DFT results

polar orthorhombic (Pca21) HfO₂ with Y on 6.25% of the cation sites and compensating vacancies on 1.56% of the O sites, (001) film at +2% biaxial strain, one quasi-random Hf30Y2O63 cell; r2SCAN+rVV10 (remark: not checked against measurements); ⟨ε^S⟩, static relative permittivity: 23.3; film k value (static, out-of-plane, fixed strain): 24.0; ⟨ε_∞⟩: 4.65; long-axis (a) static dielectric constant, strain-clamped: 20.0; clamped static relative permittivity along b: 25.9; ε_33^S (static, polar axis c): 24.0
methylated amorphous SiO₂ with 2.8 Si-CH₃/nm² and 1.4 OH/nm² (model of SiOCH), reaction [C4H9O3P]H* + Ru(EtCp)(dmpd) → [C4H9O3P]Ru(EtCp)* + Hdmpd (Ru(EtCp)(dmpd) = (2,4-dimethylpentadienyl)(ethylcyclopentadienyl)ruthenium) at a full inhibitor layer of butylphosphonic acid (bound by BuPO3H2 + OH* → PC4H10O3* + H2O; 0.7 per nm²), 1.45 nm² cell, gas at 10 Pa; transition-state theory on optB88-vdW//r2SCAN+rVV10 (remark: not checked against measurements; from a constrained structure, not a true saddle; one patch of a glass that a learned potential made; the slab may have a lower form; the top may be a constrained point on the way into the layer; with estimated vibrations); activation energy of the reaction from the adsorbed state, from the local Arrhenius slope at 250 °C: 1.67 eV; log k (base 10, k in s⁻¹) for the surface reaction from the adsorbed state at 250 °C: -2.4; base-10 logarithm of the reverse rate coefficient in s⁻¹ at 250 °C: 3.2; log10 of the reaction probability at 250 °C: -11.5
F/TaSi₂(101̄2) adlayer system with atomic F on the Si termination, 1.53 nm² cell; RPBE//rev-vdW-DF2 (remark: not checked against measurements; the surface itself rearranges; at best metastable in rev-vdW-DF2; may be far too high, as forms that rebuild the surface were set aside); mean formation energy per adsorbate at 21.0 per nm², against F₂(g): -3.36 eV
c-C(CCH)CCCHCH/Ir(211); rev-vdW-DF2 (remark: this method missed its lab check); E_f (vs. CH₄(g), H₂(g)): 7.52 eV
aqueous conversion of [In(C10H12N2O8)(H2O)2]⁻ (dodecahedral, singlet, ligand bound by 2 amine N and 4 carboxyl O) to [In(C10H12N2O8)(H2O)]⁻ (pentagonal bipyramidal, singlet, ligand bound by 2 amine N and 4 carboxyl O), balanced by liquid water; ligand, in any protonation state: ethylenediaminetetraacetate; r2SCAN-D4/SMD//B3LYP-D4 with no outer waters (remark: not checked against measurements); standard ΔG at 25 °C: -15.7 kJ/mol
decomposition of surface-bound AlF₃ to surface-bound AlF₂ and fluorine adatom on Mo(321); optB88-vdW//rev-vdW-DF2 (remark: the same calculation in rev-vdW-DF2 missed its lab check); E_a from the adsorbed reactant: 0.36 eV; apparent activation barrier, referenced to the gas-phase reactant: -2.29 eV
hydroxylated monoclinic ZrO₂ (1̄11) surface with a bridging OH density of 4.5 nm⁻², reaction [C4H9S]* + MoO2Cl2 → Cl* + [C4H9S]MoO2Cl at a full inhibitor layer of butanethiol (bound by BuSH + OH* → C4H9S* + H2O; 3.0 per nm²), less one molecule per cell,, 1.33 nm² cell; rev-vdW-DF2//r2SCAN+rVV10 (remark: not checked against measurements); overall reaction energy, separated reactants to separated products: 0.09 eV
heavily doped InAs (F-43m) with 3.7% substitution of In by Cd ([Cd] = 6.6×10²⁰ cm⁻³), periodic array of neutral dopants, at the undoped r2SCAN+rVV10 lattice, no spin-orbit coupling; TASK on r2SCAN geometries (remark: not checked against measurements); E_VBM − E_F of the pure host at equal hole concentration with a homogeneous compensating background charge: 0.209 eV
Zr vacancy (V_Zr) in an unsupported 1T-ZrS₂ monolayer; r2SCAN+rVV10; most stable charge state for E_F at midgap: 0.00 e
bare Cu(111), bis(cyclopentadienyl)ruthenium adsorbed on a full inhibitor layer of aniline (bound by aniline → C6H6N* + ½ H2; 5.4 per nm²), less one molecule per cell,, 1.48 nm² cell; r2SCAN+rVV10 (remark: not checked against measurements); adsorption energy for molecular (undissociated) adsorption, negative if favourable: -0.60 eV
hydrolytic cleavage of the indium–oxygen bond of the In₂O₃ model compound In(OH)₂(H₂O)-OIn(OH)₂(H₂O) by H2O in an aqueous medium, 3 further explicit waters, in pure water, hydrolysis; ωB97M-V/SMD//B3LYP-D4 (remark: this method missed its lab check; the change with temperature is unreliable; the metal has fewer neighbors than in many solids, so may react far more easily than its film; the metal may hold too few waters; ωB97M-V's barriers on metals are below measured ones; forms with a further bridge, which can be much lower, were left out); overall free-energy barrier ΔG‡ (80 °C, largest climb from the reactants or any earlier minimum): 42.6 kJ/mol; log10 of the Eyring rate constant per bond (s⁻¹) in pure water at 80 °C: 6.6; overall free-energy barrier ΔG‡ (160 °C, largest climb from the reactants or any earlier minimum): 44.2 kJ/mol; log10 of the Eyring rate constant per bond (s⁻¹) in pure water at 160 °C: 7.6
antipolar o-HfO₂ (010) film (Pbca, freestanding, 6 cation layers thick), indexed on a 10.0 × 5.2 × 5.0 Å cell, with 5 H2O taken up on each face per 50 Å² cell; r2SCAN+rVV10 (remark: this method missed its lab check); surface energy (mean of both faces, relative to the crystal and free H2O at 0 K): -0.28 J/m²; adsorption energy per H₂O relative to the bare film (negative if favorable): -1.577 eV
surface-bound PH₃ on (001)-oriented, Mo/N-terminated beta-phase Mo₂N; rev-vdW-DF2 (remark: this method missed its lab check on binding energies); harmonic Gibbs free energy of adsorption at 10 Pa and 200 °C: -0.14 eV; harmonic Gibbs free energy of adsorption at 10 Pa and 300 °C: 0.08 eV; harmonic Gibbs free energy of adsorption at 10 Pa and 400 °C: 0.30 eV
O-precovered Ru(0001) (0.25 ML, hcp hollows, 2×2 overlayer), reaction RuCp2 → C10H9Ru* + H* (dissociative adsorption), 1.01 nm² cell; RPBE//r2SCAN+rVV10 (remark: r2SCAN+rVV10 missed its lab check on barriers); activation energy from the adsorbed state: 0.61 eV; TS energy vs. separated reactants: 1.13 eV; reverse reaction barrier: 0.11 eV; overall energy barrier (largest rise from any state to a later one): 1.13 eV
surface reaction CHOH* → COH* + H* on the Si-terminated IrSi(011) surface (axes b < a < c); rev-vdW-DF2; transition-state C–H bond length for the bond being broken: 1.55 Å; rigid-slab imaginary frequency at the first-order saddle point, given as a positive number: 760 cm⁻¹; net QTAIM charge on the adsorbate in the transition state: -0.06 e; ZPE correction to E_a,fwd: -0.15 eV
dissociative electron attachment to gas-phase W(CO)₅(N₂) producing W(CO)₅⁻ and N₂; B2GP-PLYP-D3(BJ)//ωB97X-D3(BJ) (remark: not checked against measurements); thermochemical reaction threshold ΔE(0 K): -1.03 eV
Br-doped ZnO (P63mc, 2.78% of O sites substituted, 1.2×10²¹ cm⁻³), periodic array of neutral dopants, at the undoped r2SCAN lattice, no spin-orbit coupling; TASK on r2SCAN geometries (remark: not checked against measurements); E_F relative to the CB edge: 1.136 eV
amorphous InGaZnO₄, Zn atom (bonded to 4 O; 3.67 Å from the defect) at interstitial H (charge -1; as H on metal; nearest metals Zn at 1.7 Å, Ga at 1.7 Å, Zn at 2.7 Å, Ga at 3.2 Å and Ga at 3.2 Å); r2SCAN (remark: not checked against measurements; a learned potential made the glass; usually not the lowest form at this charge; without the cell's charged background, about 0.2 eV higher per unit of positive charge; with the core hole its sign may differ); Zn 1s XPS binding energy shift (initial-state approximation) referenced to the mean of all Zn sites in the defect-free film: 0.08 eV; Zn 1s binding energy shift in the initial-state approximation, relative to the same atom without the defect: -0.43 eV
interstitial H in amorphous In-Zn oxide (In:Zn = 1:1), mean over O sites bonded to 2 In + 1 Zn; r2SCAN (remark: a learned potential made the glass; not checked against measurements); relative site energy versus the average O site (q = +1): -0.24 eV
decomposition of surface-bound SiH₂ to surface-bound SiH and hydrogen adatom on W(110); harmonic transition-state theory on optB88-vdW//rev-vdW-DF2 (remark: the same calculation in rev-vdW-DF2 missed its lab check on barriers); log10 of the forward rate constant in s⁻¹ at 200 °C: 12.7; log10 of the forward rate constant in s⁻¹ at 300 °C: 12.7; log10 of the forward rate constant in s⁻¹ at 400 °C: 12.7; base-10 logarithm of the per-site reverse rate constant in s⁻¹ at 300 °C and unit coverages: 9.4
Si doping on the Al site in an amorphous Al₂O₃ capacitor stack with Mo(110) electrodes on both sides, 3.1 Å from the electrode's outer plane at interface 1, in the amorphous Al2O3, at a site bonded to 4 O, 8.9×10¹³ per cm²; PBEsol (remark: one site in one model; not checked against measurements); formation energy at the electrode's Fermi level (against Si and fcc Al): 1.37 eV
gaseous AlCl(NMe2), name: chloro(dimethylamido)aluminium; ωB97M-V//ωB97X-D3(BJ); contribution of aluminum 3s atomic orbitals to the molecular orbital that loses an electron on vertical ionization: 43 %; contribution of aluminum 3p atomic orbitals to the molecular orbital that loses an electron on vertical ionization: 28 %; contribution of chlorine 3p atomic orbitals to the molecular orbital that loses an electron on vertical ionization: 12 %; contribution of nitrogen 2p atomic orbitals to the molecular orbital that loses an electron on vertical ionization: 5 %; proportion of the orbital losing an electron on vertical ionization that is not described by the free atoms' occupied shells: 6 %; rms radius of the orbital vacated by ionization without geometry relaxation: 1.8 Å
gaseous SiH3(dmp), name: (3-dimethylaminopropyl)silane; ωB97X-D3(BJ); Hirshfeld charge on Si: 0.26 e; lowest Hirshfeld charge on a terminal H atom bonded to the central Si: -0.11 e; most positive Hirshfeld partial charge on a single terminal H at the Si centre: -0.09 e; Hirshfeld charge on the 3-dimethylaminopropyl ligand: 0.02 e
gaseous RuCl2Br2, name: dibromodichlororuthenium; CCSD(T)//ωB97X-D3(BJ) (remark: not checked against measurements); first vertical ionization energy: 9.22 eV; adiabatic ionisation energy: 9.25 eV; vertical electron affinity (VEA): 2.96 eV; AEA: 4.09 eV; VDE of the anion: 4.67 eV